Simulation summary

4H-SiC (P6_3mc), pair made of the H interstitial and Al substituting for Si, 4H polytype, charge -1, spin 1/2, on the quasi-cubic site of Si, about Cs symmetry, nucleus: Si with 4 C at 1.89 to 1.91 Å and 1 H at 2.02 Å, 2.02 Å from the atom with the most spin
functional: DD-PBE0 on HSE06 geometries
remark: this charge is never the stable one
net spin on the atom (in its Voronoi cell): 0.016 electrons

diamond cubic Si, pair made of a substitutional Pt atom and a substitutional As atom, charge -1, spin 1, about C3v symmetry, nucleus: Si with 4 Si at 2.35 to 2.36 Å, 5.99 Å from the atom with the most spin, mean of 3 alike
functional: r²SCAN on HSE06 geometries
remark: the ground state is unsure; sensitive to the k-mesh
net spin on the atom (in its Voronoi cell): 0.014 electrons